Computed values

Al3Te2Se [C2/m, no. 12] by r2SCAN+rVV10 (remark: doubtful: it includes the strain energy of another functional's geometry) => mixing enthalpy with respect to Fm-3m AlTe and Fm-3m AlSe 15.70 meV per atom